First-principles data

Formula, Space group, Case, Method, Remark, "Change in relaxed ideal work of fracture per He atom (energy at the new surface minus that in the bulk, negative if embrittling) [eV]", Relative change in relaxed W_sep vs. the pure crystal [%], Relaxed cleavage energy (sum over both faces) [J/m²]
cubic copper (Cu), #225, "cleavage through a sheet of interstitial He in the (111) plane, Γ_He = 4.52 nm⁻² (1 per 4 primitive 2D cells), cell charge q = 0, cleaved between atomic planes spaced by 2.06 Å", r2SCAN, not checked against measurements; the guests' form in the crystal is probably only metastable, -4.17, -96.2, 0.121
cubic elemental silicon (Si), #227, "cleavage through a sheet of interstitial He in the (111) plane, Γ_He = 1.95 nm⁻² (1 per 4 primitive 2D cells), cell charge q = 0, cleaved between atomic planes spaced by 2.36 Å", r²SCAN+rVV10 on r²SCAN geometries, "not checked against measurements; may depend on the slab's thickness; less certain, as the guest may lift the face's reconstruction", -1.12, -10.6, 2.95